Calculated properties

Compound  Symmetry  Case  Method  DC dielectric constant specified in the AMSET settings  Effective energy of the polar optical phonons [meV]
triclinic As3 Hg4 P5  P1  temperature: 600, bands: hse06, carriers: holes, doping: 19  phonons at Γ and the response to a field (r2SCAN+rVV10)  17.3  10
PaCoGe  F-43m  temperature: 900, bands: hse06, carriers: holes, doping: 19  phonons at Γ and the response to a field (r2SCAN)  61.5  18
orthorhombic Ba1 Cd1 Sb2 Zn1  Pnma  temperature: 600, bands: hse06, carriers: electrons, doping: 19  phonons at Γ and the response to a field (r2SCAN+rVV10)  26.5  14
Ag3Ge2Si3P6  I-43m  temperature: 900, bands: hse06, carriers: holes, doping: 19  phonons at Γ and the response to a field (r2SCAN)  18.5  17
CaAl2Si2-type BaMg2As2  -  temperature: 300, bands: hse06, carriers: holes, doping: 19  phonons at Γ and the response to a field (r2SCAN)  14.4  25
tetragonal Cd1 Sb2  I4122  temperature: 300, bands: hse06, carriers: holes, doping: 19  phonons at Γ and the response to a field (r2SCAN+rVV10)  26.5  9
orthorhombic Cd1 K2 Sn1  Cmcm  temperature: 600, bands: hse06, carriers: electrons, doping: 19  phonons at Γ and the response to a field (r2SCAN)  15.7  13
stannite-type Cu2ZnSiTe4  -  temperature: 600, bands: hse06, carriers: holes, doping: 19  phonons at Γ and the response to a field (r2SCAN+rVV10)  12.6  25
monoclinic Ag1 In1 Mg2 Se4  Cm  -  phonons at Γ and the response to a field (r2SCAN+rVV10)  9.0  24
tetragonal Hg3 Mg1 S4  I-42m  temperature: 900, bands: hse06, carriers: electrons, doping: 19  phonons at Γ and the response to a field (r2SCAN+rVV10)  16.3  21
monoclinic Cu2 Ge1 S3 Te1 Zn1  Cm  -  phonons at Γ and the response to a field (r2SCAN)  12.2  33
Ga4Sb3As  I-42m  -  phonons at Γ and the response to a field (r2SCAN+rVV10)  15.9  30